First-principles data

Compound, Symmetry, Functional, SOC-induced valence-band spin splitting [meV], α (VB spin splitting) [eV Å], Spin splitting Δ_CB [meV], Conduction band spin splitting parameter α_c [eV Å]
Y2GeO4(CO3), P-1, r²SCAN+SOC, 0.00, 0.00, 0.00, 0.00